{"compound": "Eu3Mg", "space_group": "Immm", "method": "r²SCAN", "formation enthalpy [eV atom⁻¹]": 0.0}
{"compound": "Sr3LaMn2O8", "space_group": "Amm2", "method": "r²SCAN+U", "crystal density [g/cm3]": 5.73, "E_compound − E_competing phases [meV/atom]": -12, "N(E_F) [per eV per atom]": 0.05}